Simulation summary

Within r2SCAN, orthorhombic AlCo2Pr (Pmma) (remark: 4f moments left out; the magnetic order is undecided) is found to have a maximum local moment m_max of 1.97 μ_B, a magnetization of 0.57 T, an abs((N_↑ − N_↓)/(N_↑ + N_↓)) at EF of 1 % and a magnetic energy difference ΔE = E_other − EFM (lowest-energy other order) of 4 meV per magnetic atom.